DFT results

Within DFT (PBE), an ultrathin sheet of ordered Sc$_2$SeTe$_{0.5}$S$_{1.5}$ (remark: doubtful) is found to have an EA of 5.27 eV.
Within r2SCAN meta-GGA, the (010) surface of SiSn in Cm (8.4 Å film, hydrogen-capped) is found to have an EA of 3.51 eV.
Within DFT (PBE), the (110) face of cubic C (carbon) in Fd-3m (H-passivated thin film, t = 3.8 Å) is found to have an EA of 1.10 eV.
The (010) face of orthorhombic Ca$_2$PbO$_4$ (dicalcium lead tetraoxide) in Pbam (9.7-Å-thick slab) was studied in MS2, where its EA equals 3.28 eV.